| crystal | symmetry | functional | formation enthalpy [eV per atom] |
|---|---|---|---|
| LiRhSe2 | R3m, #160 | r²SCAN | -0.8 |